Simulation summary

| Compound | Space group | System | Theory | Remark | Result |
|---|---|---|---|---|---|
| TaZn3 | P-6m2 | - | r2SCAN | - | density of states within about 0.2 eV of the Fermi level 0.483 states/eV per atom; mean Fermi velocity 5.535 10⁵ m/s; Drude plasma energy (mean over directions) 5.449 eV; Drude plasma energy (in the basal plane) 6.165 eV; resistivity times mean free path, ρλ (mean over directions) 11.11 10⁻¹⁶ Ω m²; resistivity times mean free path, ρλ (in the basal plane) 8.691 10⁻¹⁶ Ω m² |
| AuNi2Sr2 | Immm, orthorhombic | - | PBEsol | - | density of states within about 0.2 eV of the Fermi level 0.546 states/eV per atom; shear modulus (Hill average) 28.30 GPa; Young's modulus (Hill average) 74.28 GPa; Drude plasma energy (mean over directions) 3.429 eV; resistivity times mean free path, ρλ (mean over directions) 18.74 10⁻¹⁶ Ω m²; Poisson's ratio (Hill average) 0.312 |
| La2Rh4NiPdB2 | I4/mmm | - | optB86b-vdW | - | density of states within about 0.2 eV of the Fermi level 0.181 states/eV per atom |
| AuCuSn | F-43m, cubic | same cell size and shape as CuInSn | r²SCAN-L | - | density of states within about 0.2 eV of the Fermi level 0.393 states/eV per atom; mean Fermi velocity 10.79 10⁵ m/s |
| PtZn2 | I4/mmm, tetragonal | - | AM05 | - | density of states within about 0.2 eV of the Fermi level 0.391 states/eV per atom; mean Fermi velocity 6.818 10⁵ m/s |
| Nb2Ru | P-3m1 | - | PBEsol | - | density of states within about 0.2 eV of the Fermi level 0.489 states/eV per atom |
| Al3NiRu2 | P-3m1, trigonal | at 5 gigapascals | WC+SOC | - | density of states within about 0.2 eV of the Fermi level 0.228 states/eV per atom |
| HfMo2TaW4 | P-4m2, tetragonal | - | HSE06 | - | density of states within about 0.2 eV of the Fermi level 0.506 states/eV per atom |
| cubic antiperovskite InMn3N | - | - | LDA | - | density of states within about 0.2 eV of the Fermi level 0.821 states/eV per atom; spin polarisation near the Fermi level -19.23 %; largest spin moment on one atom 0.955 μB |
| AuHf4Ir | P4/mmm, tetragonal | - | TM | - | density of states within about 0.2 eV of the Fermi level 0.493 states/eV per atom |
| ordered PbSi0.5Ge1.5 | Cm, monoclinic | - | r²SCAN+SOC | - | density of states within about 0.2 eV of the Fermi level 0.079 states/eV per atom |
| AuBaMg | P4/nmm, tetragonal | - | r²SCAN+rVV10+SOC | doubtful: it relaxed to a cell whose proportions differ from the given one's by over 8% | density of states within about 0.2 eV of the Fermi level 0.721 states/eV per atom |